Computed values

Al6As5Sb (C222) by PBEsol → formation enthalpy -0.37 eV atom⁻¹
orthorhombic Zn2PtO4 (Cmmm, #65) by rMS-RPBEl → formation enthalpy -0.81 eV atom⁻¹
orthorhombic Ba3Mg4O7 (Immm, #71) by optB88-vdW (remark: doubtful: it includes the strain energy of another functional's geometry) → formation enthalpy -2.56 eV atom⁻¹
trigonal Ge3S2Se4 (P-3m1, #164) by HSE06+D3(BJ) (remark: doubtful: it includes the strain energy of another functional's geometry) → formation enthalpy -0.23 eV atom⁻¹
CaHgBr2 (R-3m) by PET-MAD-S 1.6 (machine-learned potential) → formation enthalpy -1.75 eV atom⁻¹
monoclinic Ga2SnTe4 (C2/m, #12) by HSE06 → formation enthalpy -0.25 eV atom⁻¹
tetragonal InGaAl2Sb4 (P-4m2, #115) by PBEsol → formation enthalpy -0.10 eV atom⁻¹
RbNaCd2P2 (P4mm) by PET-MAD-S 1.6 (machine-learned potential) → formation enthalpy -0.42 eV atom⁻¹
orthorhombic WAl2 (Cmcm, #63) by HSE06 → formation enthalpy -0.14 eV atom⁻¹
orthorhombic Sr2NiAu3Zn4 (Amm2, #38) by PBEsol → formation enthalpy -0.41 eV atom⁻¹
rhombohedral NaScSeTe (R3m, #160) by WC → formation enthalpy -1.39 eV atom⁻¹
cubic MgTiCuZn (F-43m, #216) by vdW-DF3-opt1 → formation enthalpy -0.13 eV atom⁻¹
Mo4AlGeC2 (P-6m2) by optPBE-vdW → formation enthalpy -0.14 eV atom⁻¹
tetragonal LiZnAs (P4/nmm, #129) by N12 → formation enthalpy -0.38 eV atom⁻¹
tetragonal HfTiMo2 (P4/mmm, #123) by HSE06 → formation enthalpy 0.11 eV atom⁻¹
trigonal HfZr2S3Se3 (P3m1, #156) by r2SCAN+D3(BJ) → formation enthalpy -1.73 eV atom⁻¹
rhombohedral Pb3Sn2S2Se3 (R3m, #160) by LDA (remark: doubtful: it includes the strain energy of another functional's geometry) → formation enthalpy -0.50 eV atom⁻¹
monoclinic In4SeS3 (Cm, #8) by SCAN+rVV10 (remark: doubtful: the cell isn't fully relaxed) → formation enthalpy -0.68 eV atom⁻¹
tetragonal LiAg4F5 (I4/m, #87) by SevenNet-0+D3(BJ) (machine-learned potential) → formation enthalpy -1.33 eV atom⁻¹
triclinic Al2Ti4O11 (P-1, #2) by r2SCAN+D3(BJ) → formation enthalpy -3.15 eV atom⁻¹
trigonal Ge2SSeTe2 (P3m1, #156) by rVV10 → formation enthalpy -0.03 eV atom⁻¹
orthorhombic HfCuGaAl (Pmmm, #47) by HSE06 → formation enthalpy -0.41 eV atom⁻¹
tetragonal Ca2CdSnN (P4/mmm, #123) by r2SCAN → formation enthalpy -0.58 eV atom⁻¹
monoclinic RbO3 (P21, #4) by MS1 (remark: doubtful: it includes the strain energy of another functional's geometry) → formation enthalpy -0.59 eV atom⁻¹
cubic NaCaAs (F-43m, #216) by HSE06 (remark: doubtful: it includes the strain energy of another functional's geometry) → formation enthalpy -0.96 eV atom⁻¹
tetragonal NbMoPt6Zn4 (I4/mmm, #139) by PBEsol → formation enthalpy -0.56 eV atom⁻¹
trigonal SrLaAg2P2 (P-3m1, #164) by r2SCAN → formation enthalpy -0.91 eV atom⁻¹
triclinic MnSc2S2Se2 (P1, #1) by TPSS (remark: doubtful: it includes the strain energy of another functional's geometry) → formation enthalpy -1.27 eV atom⁻¹
orthorhombic K2Li2HfTe4 (C222, #21) by PBEsol → formation enthalpy -0.95 eV atom⁻¹
tetragonal Y2PdGa (P4/mmm, #123) by r2SCAN → formation enthalpy -0.79 eV atom⁻¹
tetragonal Fe2Ni3Pd (P4/mmm, #123) by HSE06 (remark: doubtful: it relaxed to a cell whose proportions differ from the given one's by over 8%) → formation enthalpy -0.20 eV atom⁻¹
BiSeO (I4/mmm) by PBEsol → formation enthalpy -0.83 eV atom⁻¹